[r²SCAN+D4] SbN9 (No. 148): formation energy = 0.6 eV per atom
[DFT-r2SCAN] ReWB2 (No. 109): formation energy = -0.2 eV per atom
[DFT-r2SCAN] Cr2Te3 (No. 163): formation energy = -0.5 eV per atom
[DFT-r2SCAN] BeGd2O4 (No. 62): formation energy = -3.4 eV per atom
[DFT-r2SCAN] Dy2CO (No. 166): formation energy = -2.0 eV per atom
[r²SCAN+rVV10] UNCl (No. 166): formation energy = -2.0 eV per atom
[DFT-PBE] MnSc3Si3 (No. 12): formation energy = -0.7 eV per atom
[DFT-r2SCAN] SnCdBaTe4 (No. 82): formation energy = -0.8 eV per atom